Simulation summary

Compound	Case	Method	Remark	Result
otherwise clean InP(111)A (2×2)	reaction H* + H* → H2(g) (recombinative desorption) at two bonded surface atoms (In-H and P-H), A = 1.80 nm² per surface cell	r2SCAN+rVV10	-	q<sub>B</sub>(reacting In, TS) 0.94 e; q<sub>B</sub>(reacting P, TS) -0.72 e
bare InAs(110)	etch step CHF3(g) → CHF2 (on 1 As) + F (on 1 In) (CHF3 breaking its C-F bond), 1.57 nm² cell	r2SCAN+rVV10	charges from the smooth valence density	AIM atomic charge of the reacting In at the TS geometry 0.97 e; AIM atomic charge of the reacting C at the TS geometry 1.54 e; AIM atomic charge of the reacting F at the TS geometry -0.70 e